{"compound": "trigonal W2MoN3", "space_group": "P3m1", "system": "(0001) in-plane biaxial strain of +2%, no out-of-plane cell relaxation", "method": "DFT-PBE", "DOS within ~0.4 eV of EF [states/eV per atom]": 0.738, "mean biaxial stress (tension positive) [GPa]": 10.18}
{"compound": "orthorhombic NbBi2O6", "space_group": "Pbca", "system": "at 5 GPa", "method": "DFT-r2SCAN", "DOS within ~0.4 eV of EF [states/eV per atom]": 0.380}
{"compound": "Cr3Hf2ZrN6", "space_group": "Amm2", "system": "at 4 GPa", "method": "WC", "DOS within ~0.4 eV of EF [states/eV per atom]": 0.309, "spin polarization ratio near the Fermi energy [%]": 4.27, "maximum spin magnetic moment on a single atom [Bohr magnetons]": 2.620}
{"compound": "orthorhombic Ti5V3Si8", "space_group": "Cmmm", "method": "DFT (LDA)", "DOS within ~0.4 eV of EF [states/eV per atom]": 0.707}
{"compound": "hexagonal Ta5VN6", "space_group": "P-6", "method": "DFT-PBEsol", "DOS within ~0.4 eV of EF [states/eV per atom]": 0.183}
{"compound": "monoclinic W2Re2S7Se", "space_group": "Pm", "method": "DFT (LDA)", "DOS within ~0.4 eV of EF [states/eV per atom]": 0.394}
{"compound": "fcc Co", "system": "spin-restricted", "method": "DFT-PBE", "DOS within ~0.4 eV of EF [states/eV per atom]": 2.147}
{"compound": "orthorhombic BaCuF4", "space_group": "Cmc2_1", "system": "ε_[100] = -2%, uniaxial", "method": "DFT-PBE", "DOS within ~0.4 eV of EF [states/eV per atom]": 0.348}